At the r2SCAN level, a (100)-oriented surface of BaO$_6$Ta$_4$ in P4/mmm (BaTaO$_3$-terminated, with Ta$_3$O$_3$ beneath) shows an E$_{vac}$ − E$_F$ of 1.84 eV. At the r2SCAN level, the (110) surface of Sr2Mn3As2O2 in I4/mmm (ending in Mn (out of Mn2O2) over Sr2MnAs2) shows an E$_{vac}$ − E$_F$ of 3.59 eV. At the r2SCAN level, the (101) surface of CrB4 in Pnnm (ending in B over B and Cr) shows an E$_{vac}$ − E$_F$ of 5.27 eV. At the r²SCAN+rVV10 level, a (010)-oriented surface of Bi$_3$In$_3$Sr$_2$ in Pmmm (terminated by InBi (out of In$_3$Bi), with Sr$_2$Bi$_2$ beneath) shows an E$_{vac}$ − E$_F$ of 4.13 eV.